DFT results

* tetragonal Co$_4$Ir (space group I4/m): r²SCAN shear elastic modulus 102 GPa, Young's modulus 265 GPa
* hexagonal Ga$_3$Sb$_3$Sc$_{10}$ (space group P$\bar{6}$2m): r²SCAN shear elastic modulus 58 GPa, Young's modulus 141 GPa
* Ti3P-type SiTa$_3$: GGA-PBEsol shear elastic modulus 93 GPa, Young's modulus 245 GPa
* tetragonal B$_2$Fe$_4$MnP (space group I4/mcm): r²SCAN shear elastic modulus 122 GPa, Young's modulus 302 GPa
* orthorhombic Gd$_3$Pt$_4$Zn$_4$ (space group Immm): r²SCAN shear elastic modulus 29 GPa, Young's modulus 80 GPa
* Al2Te4O11 (space group P1): r2SCAN+D4 shear elastic modulus 14 GPa, Young's modulus 35 GPa
* monoclinic InS$_3$Y (space group P2$_1$/m): r²SCAN shear elastic modulus 16 GPa, Young's modulus 42 GPa
* cubic HfMnTi$_2$ (space group F$\bar{4}$3m): r²SCAN shear elastic modulus 52 GPa, Young's modulus 131 GPa